First-principles data

| formula | space group | case | theory | remark | cell volume per atom [A^3/atom] |
|---|---|---|---|---|---|
| Mo1 S2 Se2 Ti1 | P3m1 | 4 + 4 superlattice | GFN1-xTB (tight binding) | doubtful: it relaxed to a cell whose proportions differ from the given one's by over 8% | 18.6 |